Calculated properties

* Zr₂Nb₂Pd [I4/mmm]: HSE06 (remark: doubtful: it includes the strain energy of another functional's geometry) E_f -0.3 eV/atom
* Au₂Cu₂In [C2/m]: r2SCAN E_f -0.1 eV/atom
* Ag₂ZnPbS₄ [I4̄]: HSE06 calculated bandgap energy 0.8 eV
* Mn2AgAl3 [P4/mmm]: PBEsol mean atomic volume 14 Å³/atom